Calculated properties

[r²SCAN+rVV10 with HSE06 band edges] Bi (01-12) on top of YN (100) (remark: this method failed a lab check: a barrier's change between two metals on one substrate): n-type barrier height = 0.30 eV, p-type barrier height = 0.76 eV